Computed values

MgSc₃In (space group Cmcm, #63) | PET-OMat-S (machine-learned potential) | energy of formation -0.23 eV per atom
YSc3Sb3Te (space group Amm2) | DFT-HSE06 (remark: doubtful: it includes the strain energy of another functional's geometry) | energy of mixing from Sc4Sb3Te and Y4Sb3Te in the Cmmm structure 10.59 meV/atom
LaAg2Al2 (space group P4/nmm), (100) surface, 8.8 Å film | HSEsol | calculated band gap 0.00 eV
Np (space group P4/nmm, #129), (100) surface, d_slab = 9.1 Å | DFT-HSE06 | density of states within about 0.2 eV of the Fermi level 1.157 states/eV per atom
V₂Pd₅ (space group C2/c, #15) | DFT-r2SCAN | density of states within about 0.4 eV of the Fermi level 0.884 states/eV per atom | spin polarisation near the Fermi level 29.66 % | largest spin moment on one atom 1.425 μB
RhPtNiGa (space group F-43m, #216), substitutional manganese impurity at the platinum site (Mn_Pt), 1 out of 8 | PBEsol+DMFT | largest lasting moment of a d shell in the paramagnet 3.682 μB | largest instantaneous moment of a d shell 3.818 μB
ordered Sc₀.₂₅In₀.₅Ga₀.₂₅N (space group Cm, #8), substitutional zirconium impurity at the scandium site (Zr_Sc), 1 out of 4 | DFT-PBEsol | substitution energy 1.27 eV
FeSeS (space group P2₁3, #198), neutral hydrogen interstitial defect (Hᵢ), 24 atoms/cell | DFT-HSE06 | calculated widest gap near the Fermi level 1.276 eV | calculated gap between filled and empty levels 0.000 eV
Pd₄CuIn (space group C2/m, #12), (100) surface, d_slab = 12.5 Å | DFT-PBEsol | surface energy 1.80 J/m²
Ta₂MoGe₂Si₄ (space group C2, #5), (001) surface, d_slab = 6.6 Å | r²SCAN+SOC (remark: doubtful: it includes the strain energy of another functional's geometry) | surface energy 2.06 J/m²
Sr2Zn4Ga3Ge (space group C222), neutral Zn-on-Ga antisite (5-fold site), 30-atom cell | r²SCAN+SOC | density of states within about 0.4 eV of the Fermi level 0.356 states/eV per atom
SrCa₅Te₆ (space group C2/m, #12), substitutional iodine impurity at the tellurium site (I_Te) (site 1 of 2), 1 out of 18 | DFT-HSE06 (remark: doubtful) | substitution energy 1.22 eV